formula & system & method & min. Si-C distance (centre to ligand) [Å] & longest center-to-ligand Si–C distance [Å] & Si(center)–F(ligand) distance [Å] & angle between the Si–Cp centroid vector and the Si–F bond [deg] & F–Si–F valence angle [deg] \\
\hline
gaseous SiCpF2⁻ & singlet, anion of: (cyclopentadienyl)difluorosilicon & ωB97X-D3(BJ) & 2.132 & 3.396 & 1.680 & 111 & 96 \\